Calculated properties

At the DFT-HSE06 level, Hg on Ga's site in wurtzite GaN [P63mc] (charge 0, spin 1/2, about Cs symmetry, nucleus: Ga with 4 N at 1.94 to 1.95 Å, 3.51 Å from the atom with the most spin) (remark: the isotropic part lacks core polarization) shows a principal ⁶⁹Ga hyperfine value (smallest in size) of -10.7 MHz, a principal ⁶⁹Ga hyperfine value (middle in size) of -11.7 MHz and a principal ⁶⁹Ga hyperfine value (largest in size) of -11.9 MHz.

At the DFT-HSE06 level, a vacancy–lithium defect pair (v(O)–Li(Ga)) in beta-Ga2O3 [C2/m, No. 12] (charge +2, spin 1, on the Ga site with 4 O at a mean 1.84 Å and the O site with 3 Ga at a mean 1.91 Å, about Cs symmetry, nucleus: Ga with 6 O at 1.92 to 2.06 Å, 2.02 Å from the atom with the most spin, mean of 2 alike) (remark: the isotropic part lacks core polarization) shows a principal ⁶⁹Ga hyperfine value (smallest in size) of -26.0 MHz, a principal ⁶⁹Ga hyperfine value (middle in size) of -26.3 MHz and a principal ⁶⁹Ga hyperfine value (largest in size) of -26.9 MHz.